1. clean Au(111) single-crystal surface, ordered monolayer of the phosphonic acid C12H27O3P (R-PO(OH)2 → RPO3H* + ½ H2, R = dodecyl), grafting density 3.92 molecules/nm², 2 per simulation cell: optB88-vdW on rev-vdW-DF2 geometries (remark: not checked against measurements; noisy by about 0.05 eV; without the herringbone reconstruction) work function of the uncoated surface 5.51 eV
2. glassy MgSiO$_{3}$, reaction Si-O + HF → Si-F + H-O of one molecule with one Si-O bond, at a 1.61 Å scissile bond chosen as representative, where the attacked silicon has 4 O ligands and the leaving oxygen binds 2 Si and 1 Mg at 126° and 130° to the bond: r2SCAN on r2SCAN+rVV10 geometries (remark: not checked against measurements; a learned potential made the glass; other bonds change too; the search is unsure in glasses with a metal) energy of the molecule beside the bond before it reacts (relative to the free gas and the empty glass) -0.07 eV